Computed values

Formula  System  Theory  Remark  Result
amorphous indium gallium oxide with an atomic In:Ga ratio of 1:1  metal atom (of those within 4 Å) whose 1s level changes most at an O vacancy (charge +2)  HSE06 on r2SCAN geometries  such values missed their lab check; a learned potential made the glass; some sites include a lasting rearrangement of the glass  size of the quadrupole coupling C_Q of ⁷¹Ga (mean over 11 sites where that is Ga) 22.3 MHz; size of the quadrupole coupling C_Q of ⁷¹Ga (lowest of 11 sites where that is Ga) 8.0 MHz; size of the quadrupole coupling C_Q of ⁷¹Ga (highest of 11 sites where that is Ga) 37.2 MHz; scatter (1σ) of the size of the quadrupole coupling C_Q of ⁷¹Ga (over 11 sites where that is Ga) 9.8 MHz; size of the quadrupole coupling C_Q of ⁷¹Ga (mean over the 5 sites where it's bonded to 4 O) 27.3 MHz; size of the quadrupole coupling C_Q of ⁷¹Ga (mean over the 6 sites where it's bonded to 5 O) 18.2 MHz
InGaZnO4 in the amorphous phase  nearest metal to an H on metal at interstitial H (charge -1)  HSE06 on r2SCAN geometries  such values missed their lab check; a learned potential made the glass; some sites aren't minima in HSE06; some sites include a lasting rearrangement of the glass; most sites probably have a lower form  size of the quadrupole coupling C_Q of ⁷¹Ga (mean over 18 sites where that is Ga) 19.9 MHz; size of the quadrupole coupling C_Q of ⁷¹Ga (lowest of 18 sites where that is Ga) 6.7 MHz; size of the quadrupole coupling C_Q of ⁷¹Ga (highest of 18 sites where that is Ga) 37.7 MHz; scatter (1σ) of the size of the quadrupole coupling C_Q of ⁷¹Ga (over 18 sites where that is Ga) 9.3 MHz; size of the quadrupole coupling C_Q of ⁷¹Ga (mean over the 8 sites where it's bonded to 4 O and 1 H) 22.4 MHz
amorphous In-Ga-Zn oxide (In:Ga:Zn = 1:3:6)  nearest metal to an H on metal at interstitial H (charge -1)  r2SCAN  such values missed their lab check; a learned potential made the glass; some sites include a lasting rearrangement of the glass; most sites probably have a lower form  size of the quadrupole coupling C_Q of ⁷¹Ga (mean over 8 sites where that is Ga) 19.1 MHz; size of the quadrupole coupling C_Q of ⁷¹Ga (lowest of 8 sites where that is Ga) 13.1 MHz; size of the quadrupole coupling C_Q of ⁷¹Ga (highest of 8 sites where that is Ga) 23.5 MHz; scatter (1σ) of the size of the quadrupole coupling C_Q of ⁷¹Ga (over 8 sites where that is Ga) 4.2 MHz
amorphous indium gallium zinc oxide with an atomic ratio of In:Ga:Zn = 1:1:2  metal with a share of the trapped electrons at interstitial H (charge -1; with two electrons trapped on metals)  r2SCAN  such values missed their lab check; a learned potential made the glass; some sites may ionize in a larger cell; some sites aren't minima in HSE06; most sites include a lasting rearrangement of the glass; most sites are probably less stable than at charge +1  size of the quadrupole coupling C_Q of ⁷¹Ga (mean over 8 sites where that is Ga) 21.2 MHz; size of the quadrupole coupling C_Q of ⁷¹Ga (lowest of 8 sites where that is Ga) 8.1 MHz; size of the quadrupole coupling C_Q of ⁷¹Ga (highest of 8 sites where that is Ga) 30.7 MHz; scatter (1σ) of the size of the quadrupole coupling C_Q of ⁷¹Ga (over 8 sites where that is Ga) 6.3 MHz